Simulation summary

Task: estimate the r2SCAN on HSE06 geometries result for a pair made of Cd at the Ga position and Si at the Ga position in wurtzite gallium nitride (P63mc) (charge +1, spin 1/2, about C1 symmetry, nucleus: Ga with 4 N at 1.92 to 1.99 Å, 1.95 Å from the atom with the most spin).
Answer: quadrupole coupling eQVzz/h of ⁶⁹Ga -14.4 MHz and net spin on the atom (in its Voronoi cell) -0.004 electrons

Task: estimate the HSE06 hybrid DFT result for Re at the Si position in 4H-silicon carbide (P63mc) (4H polytype, charge +1, spin 1, on the quasi-cubic site of Si, about C3v symmetry, nucleus: C with 4 Si at 1.87 to 1.89 Å, 4.38 Å from the atom with the most spin, mean of 6 alike).
Answer: principal ¹³C hyperfine value (smallest in size) 0.87 MHz, principal ¹³C hyperfine value (middle in size) 0.95 MHz, principal ¹³C hyperfine value (largest in size) 2.03 MHz and core-polarization part of the isotropic ¹³C hyperfine coupling -0.18 MHz

Task: estimate the r2SCAN meta-GGA result for a pair made of Be at the Ga position and In at the Ga position in monoclinic gallium oxide (charge -1, on the Ga site with 4 O at 1.84 to 1.87 Å and the Ga site with 6 O at 1.94 to 2.07 Å, atom: O with 1 Be at 1.65 Å, 1 Ga at 1.91 Å and 1 In at 2.08 Å, 1.7 Å from the defect).
Answer: Bader charge of O (ground state) -1.41 e and change in the Bader charge of O (from the perfect crystal) -0.11 e

Q: What does r2SCAN + one-dimensional multiphonon theory with HSE06 coupling give for As on Si's site next to interstitial N in diamond cubic Si (Fd-3m) (net spin 0 μB at charge +2 and 1 μB at charge +1) (remark: one charge is never the lowest (negative U); the pair isn't bound at some charges; one charge would lose its carrier to a band; such values missed their lab check badly, and real capture can be far faster)?
A: The direct multiphonon capture cross-section at 300 K (hole capture at charge +1) is 2.8e-18 cm².

Q: What does r2SCAN+rVV10//rev-vdW-DF2 give for RhO(hfac)* -> Rh(hfac)* + O* on the Rh(100) surface (hfac: hexafluoroacetylacetonate) (remark: the same calculation in rev-vdW-DF2 missed its lab check)?
A: The activation barrier from the adsorbed reactant is 0.56 eV.

Q: What does r2SCAN meta-GGA give for a Ga atom (bonded to 5 O; to 4 O without the defect; 2.50 Å from the defect) at an O vacancy (charge +2; the missing O was bonded to 3 Ga; nearest metals Ga at 1.7 Å, Ga at 2.1 Å, Ga at 2.2 Å, Ga at 2.5 Å and Ga at 3.3 Å) in amorphous In-Ga oxide (In:Ga = 1:5) (remark: such values missed their lab check; a learned potential made the glass)?
A: The quadrupole coupling C_Q of ⁷¹Ga is -10.3 MHz and the field-gradient asymmetry η is 0.46.

Q: What does rev-vdW-DF2 give for the reaction CH3CH(CH3)O* → CH3CHCH3* + O* on Si/Ti-terminated Ti5Si3(0001) (remark: the program warned about an electronic state)?
A: The C-O distance in the transition state (breaking bond) is 2.06 Å, the magnitude of the transition state's imaginary frequency (rigid slab) is 414 cm-1 and the zero-point correction to the forward barrier is -0.12 eV.

Task: estimate the harmonic transition-state theory on rev-vdW-DF2 result for the reaction Ir(acac)(CO)2* + O* → Ir(CH3C(O)CC(CH3)O)(CO)2* + OH* on Ir(111) precovered with 7.4 O per nm² (1.61 nm² cell, acac: acetylacetonate) (remark: this method missed its lab check on clean surfaces' barriers; the barrier may be far too high, as the path may not begin at the reactant's lowest pose; may be too fast, as any rise to the separated fragments isn't counted).
Answer: log10 of the forward rate constant in s⁻¹ (200 °C, per site at unit coverages) -8.7, log10 of the forward rate constant in s⁻¹ (300 °C, per site at unit coverages) -5.2 and log10 of the forward rate constant in s⁻¹ (400 °C, per site at unit coverages) -2.7

Task: estimate the PBEsol at r2SCAN's lattice result for Si on In's site next to interstitial H in CuAu-I ordered InGaAs2 (P-4m2) (In and Ga in alternate (001) planes (the real alloy is mostly random), charge 0, Cs symmetry).
Answer: bond length H-Si (at the defect, 64-site cell, one k-point) 1.547 Å

Q: What does LAK on r2SCAN geometries give for a Zn atom (bonded to 5 O; to 4 O without the defect; 3.79 Å from the defect) at an O vacancy holding one H (charge -1; as H on metal; the missing O was bonded to 2 In and 2 Zn; nearest metals In at 1.7 Å, In at 2.0 Å, Zn at 2.3 Å, Zn at 2.9 Å and Ga at 3.6 Å) in amorphous In-Ga-Zn oxide (In:Ga:Zn = 5:1:3) (remark: such values missed their lab check; a learned potential made the glass; it may ionize in a larger cell; metals trap two of the electrons, and in HSE06 such forms are almost never as stable as charge +1)?
A: The quadrupole coupling C_Q of ⁶⁷Zn is -17.1 MHz.

Q: What does rev-vdW-DF2 give for the reaction Zr(cyclo[C(CH3)CHCCHCH])* → Zr* + cyclo[C(CH3)CHCCHCH]* on Al-terminated D023-ZrAl3(110) (remark: this method missed its lab check)?
A: The activation barrier from the adsorbed reactant is 2.35 eV.

Task: estimate the GGA-PBEsol result for the band of the rock of CH3 bonded to Si (the highest in wavenumber of 4 such; one mode per cell) at the reacting site after the step SiMe3(NMe2) → SiMe3* + NMe2* on uncovered InP(110) (slab model with a cell area of 1.5 nm²) (remark: not checked against measurements; the product may have lower forms; rough, from few k-points).
Answer: infrared intensity (per cell, summed over both in-plane directions) 78 km/mol

Q: What does r2SCAN+rVV10 with HSE06 band edges give for Ti in an interstitial position in stibnite antimony trisulfide (best-case growth conditions for incorporation, μ_Ti = -3.5 eV with the elemental standard state as zero) (remark: a lower state may be missing; not checked against measurements)?
A: The formation energy with Fermi level in mid gap is 1.63 eV.

Task: estimate the ωB97M-V/SMD//B3LYP-D4 result for the aqueous cleavage of the Si-O bond of Si(OH)3-OSiH3 (a cluster model of SiO2) by H3PO4 (6 further explicit waters, etchant at 1 mol/L, associative path) (remark: this method missed its lab check; in ωB97M-V/SMD it lies below a neighboring minimum, so is no barrier from that side).
Answer: Gibbs energy of the second transition state relative to the separated reactants (H transfer, 25 °C) 60.1 kJ/mol

Task: estimate the rev-vdW-DF2 result for atomic titanium adsorbed on suspended monolayer 2H-WSe2 subjected to 4% equibiaxial tension (remark: such values missed their lab check).
Answer: transition level above valence band (+2/+1) -0.29 eV, transition level below conduction band (+2/+1) 1.38 eV and transition level relative to the vacuum level (+2/+1) -5.71 eV

Q: What does rev-vdW-DF2 give for an ordered monolayer of the sulfonic acid C10H5F17O3S (R-SO3H → RSO3* + H*, R = 1H,1H,2H,2H-perfluorodecyl, H* on a surface anion) on bare TiO2(110) in the rutile structure (2.09 molecules per square nanometre, with 2 in the computational cell) (remark: this kind of calculation missed its lab check; sensitive to the slab's thickness)?
A: The monolayer thickness (from the uncoated surface's top atom to the molecules', not counting H) is 9.2 Å.

Q: What does r2SCAN on HSE06 geometries give for Al on Hf's site next to N on O's site in HfO2 (Pca21) (charge -1, spin 1/2, on the O site with 3 Hf at a mean 2.10 Å, about C1 symmetry, nucleus: O with 3 Hf at 2.02 to 2.16 Å, 2.69 Å from the atom with the most spin) (remark: the electron may be partly the host's own; in a test radical the isotropic part was over 25% off the all-electron value)?
A: The isotropic ¹⁷O hyperfine coupling a is -17.2 MHz and the axial ¹⁷O hyperfine coupling b (A∥ = a + 2b) is -7.81 MHz.

Q: What does r2SCAN+rVV10 with HSE06 band edges give for Cu at the Ga position in ordered Ga0.5Al0.5Sb (P-4m2) (ordered alloy) (remark: spin-orbit coupling matters here, and is left out; less sure for a partly filled d or f shell; this method missed its lab check)?
A: The transition level above valence band (-1/-2) is 0.40 eV and the transition level below conduction band (-1/-2) is 0.69 eV.

Task: estimate the optB86b-vdW on r2SCAN geometries result for vacancy-assisted Ir migration in niobium disilicide (NbSi2) (P6222) (on the Si sublattice, in a pair with one Si vacancy) (remark: not checked against measurements).
Answer: solute-vacancy binding energy (positive if they attract) 0.62 eV

Q: What does r2SCAN+rVV10 give for the reaction O-GaMe2* + OH → O-GaMe(CH2)* + H2O (hydrogen abstraction by a radical; following O-H* + GaMe3 → O-GaMe2* + CH4; the grafted Ga is bonded to one O and one OH of the surface) on α-cristobalite SiO2(101) with a single-silanol surface concentration of 4.9 × 10¹⁴ cm⁻² (computational cell spanning 1.63 nm^2) (remark: not checked against measurements; a lower path may exist; depends by tenths of an eV on whether the radical is hydrogen-bonded; depends on whether the radical takes a hydrogen bond; the saddle may be that of another motion)?
A: The activation barrier (from the adsorbed state) is 0.37 eV, the transition-state energy (relative to the separated reactants) is -0.23 eV and the reverse barrier (from the adsorbed products) is 0.79 eV.

Task: estimate the r2SCAN on r2SCAN+rVV10 geometries result for the reaction Zn-O + H2 → Zn-H + H-O of one molecule with one Zn-O bond in glassy ZnSnO3 (lowest of all such bonds tested) (remark: barely checked against measurements; a learned potential made the glass; probably about 0.2 eV too low, to judge by coupled cluster on molecules; the search is unsure in glasses with a metal; reducing the cations instead may be far more favourable; the molecule may have easier ways to react; includes a lasting rearrangement of the glass).
Answer: transition-state energy (relative to the free gas and the empty glass) 0.89 eV

Q: What does r2SCAN meta-GGA give for a Zn atom (bonded to 4 O at 1.89 to 2.03 Å) (the higher in coupling of 2 such) in amorphous In-Zn-O with In:Zn = 1:2 (undefected host, quenched structure no. 7) (remark: such values missed their lab check; a learned potential made the glass; the sign means little, as η is near 1)?
A: The quadrupole coupling C_Q of ⁶⁷Zn is 16.9 MHz and the field-gradient asymmetry η is 0.99.

Task: estimate the rev-vdW-DF2 result for Mo((CH3)3CNH)((CH3)3CN)N adsorbed on Mo/N-terminated β-Mo2N(001).
Answer: net Bader charge on the adsorbate -1.07 e, work function change on adsorption (one adsorbate per 1.62 nm²) -0.61 eV and highest harmonic wavenumber of the adsorbate 3301 cm-1

Q: What does r2SCAN+rVV10 give for acetylacetone (enol) adsorbed on bare tetragonal SrTiO3(001), TiO2-ended (molecular adsorbate, areal density 0.83 nm⁻²) (remark: the real surface's reconstruction is left out; at best metastable, as a reacted form is lower in r2SCAN+rVV10)?
A: The adsorption energy (negative if bound) is -1.56 eV.